Simulation summary

## HfO<sub>8</sub>Zr<sub>3</sub> (space group P1, triclinic), (001) plane strained biaxially by -3%
HSE06@PBE results
theoretical smallest direct gap: 5.960 eV

## AlO<sub>3</sub>Y (space group P3m1, trigonal), at 2 gigapascals
GGA-PBEsol results
theoretical smallest direct gap: 3.173 eV